Computed values

K3AuSe2 (space group R-3c), neutral vacancy on the Au sublattice, supercell size: 24 atoms by HSE06 hybrid DFT (remark: doubtful: two programs disagree under PBEsol) => maximum local spin moment 0.430 μB
Sc3Ti2TaN6 (space group C2/m) by DFT (PBEsol) => length of lattice vector a 5.311 Å, unit-cell parameter b 9.193 Å, lattice constant c 5.354 Å
CaYCu2Ge2(11-20) slab (space group P-3m1), t_film = 4.2 Å by PET-OMAD-S (machine-learned potential) => γ_surf 1.23 J m-2
Mn4GeS8 (space group F-43m) by SevenNet-0 (machine-learned potential) => longitudinal wave speed c_L in a polycrystal 4.629 km s⁻¹, polycrystalline shear wave velocity 2.485 km s⁻¹, θ_D from the mean sound velocity 313.1 K
GdPd2Ga3 (space group P6/mmm) by DFT (PBEsol) => polycrystalline shear wave velocity 2.519 km s⁻¹, θ_D from the mean sound velocity 324.7 K
Cd2STe (space group I-42d) by r2SCAN meta-GGA => incompressibility 49 GPa
Pb4CdTe5(1 0 0) slab (space group C2/m), t_film = 7.7 Å by DFT (PBEsol) => valence band maximum below the vacuum level 4.60 eV
K2As3 (space group Fmmm), Rb dopant on a K site (8-fold site), substituted fraction x = 1/12 by SOGGA => substitution energy 0.02 eV
BiSbSeTe2 (space group Cm) by rVV10 => Hill shear modulus 19.95 GPa, VRH Young's modulus 50.22 GPa, Hill-averaged Poisson ratio 0.259
LiFeSn2O6(0 0 1) slab (space group C2/c), t_film = 5.5 Å by r2SCAN+rVV10 (remark: not the ground state; doubtful: it includes the strain energy of another functional's geometry) => γ_surf 1.30 J m-2
Ba3MgTaNbO9 (space group P3m1), neutral Ba self-interstitial, 30-atom supercell, elemental reference states by r2SCAN+D3(BJ) (remark: doubtful: the cell isn't fully relaxed) => formation enthalpy 8.40 eV
MgAg3Ga3 (space group R-3m) by r2SCAN meta-GGA => E_form 0.01 eV/atom
In4GaAs3N2 (space group C2/m) by HSE06 hybrid DFT => theoretical band gap 0.00 eV
TaNb5As2P4 (space group Cm), neutral vacancy on the As sublattice (site 1 of 2), supercell size: 36 atoms by r2SCAN meta-GGA => average outward relaxation of the first-neighbor shell around the defect 0.004 Å, largest atomic shift in the host crystal 0.060 Å
Pd8SnAs2(1 0 0) slab (space group P-1), t_film = 13.4 Å by rev-vdW-DF2 => DOS within ~0.2 eV of E_F 0.442 states/eV per atom
RuPS(0 0 1) slab (space group P21/c), t_film = 5.4 Å by HISS => theoretical direct band gap 1.006 eV
strontium metasilicate (SrSiO3) (space group Pm-3m), S dopant on an O site, substituted fraction x = 1/24 by r2SCAN meta-GGA => theoretical max. energy gap near E_F 2.976 eV, theoretical HOMO-LUMO energy gap ΔE_HL 2.976 eV
HfRh6Si4 (space group P-6m2) by r2SCAN meta-GGA => DOS within ~0.4 eV of E_F 0.384 states/eV per atom
GaAl2N2As (space group P1), Fe dopant on a Ga site (site 1 of 2), substituted fraction x = 1/8 by DFT (PBEsol) (remark: doubtful: this method may have relaxed the cell to another structure than the given one) => DOS within ~0.4 eV of E_F 0.119 states/eV per atom, spin polarisation in the vicinity of the Fermi level -29.21 %, total spin moment per cell 3.327 μB, maximum local spin moment 2.746 μB
CaYTeSe(11-20) slab (space group R3m), t_film = 4.2 Å by DFT (PBEsol) => theoretical band gap 0.00 eV
Sc5SbSe4(1 0 0) slab (space group Immm), t_film = 11.0 Å by DFT (PBEsol) => work function 3.43 eV
V7Co (space group I4/mmm) by r2SCAN meta-GGA => cell volume per atom 12.7 A^3/atom
potassium cuprate(III) (KCuO2) (space group Cmcm), (1 0 0) surface, t_film = 11.2 Å by HSE06 hybrid DFT => theoretical band gap 2.32 eV
BiTe2 (space group C2/m), isolated sheet, layer count 3 by PBEsol+D3(BJ) => EA 4.04 eV